[transition-state theory on r2SCAN+rVV10] wurtzite ZnO(0001) surface hydroxylated with 5.6 OH/nm² at bridging sites, tetrakis(dimethylamido)hafnium adsorbed on a full inhibitor layer of butanethiol (bound by BuSH + OH* → C4H9S* + H2O; 5.5 per nm²), surface cell area 1.44 nm², p = 10 Pa (remark: not checked against measurements; the polar slab has an unscreened field; with estimated vibrations): log₁₀ of the equilibrium fractional surface coverage of the undissociated molecule at 250 °C, reactions excluded = -10.7
[transition-state theory on r2SCAN+rVV10] bare Ru(0001), HfCl4 adsorbed on a full inhibitor layer of imidazole (bound by imidazole → C3H3N2* + ½ H2; 4.4 per nm²), 1.57 nm² cell, gas at 10 Pa (remark: not checked against measurements; with estimated vibrations): log₁₀ of the equilibrium fractional surface coverage of the undissociated molecule at 250 °C, reactions excluded = 0.0
[transition-state theory on ωB97M-V//r2SCAN+rVV10] a-HfO₂ with an OH site density of 6.7 sites/nm², tetraisopropoxohafnium adsorbed, surface cell area 2.39 nm², p = 10 Pa (remark: not checked against measurements; one patch of a glass that a learned potential made): log₁₀ of the equilibrium fractional surface coverage of the undissociated molecule at 250 °C, reactions excluded = 0.0
[transition-state theory on rev-vdW-DF2//r2SCAN+rVV10] bare cubic TaN(100), distorted, bis(ethylcyclopentadienyl)ruthenium adsorbed, surface cell area 1.54 nm², p = 10 Pa (remark: not checked against measurements; a structure isn't fully relaxed; its electronic state is in doubt; the ideal slab's distortion is peculiar to this cell): log₁₀ of the equilibrium fractional surface coverage of the undissociated molecule at 250 °C, reactions excluded = -5.5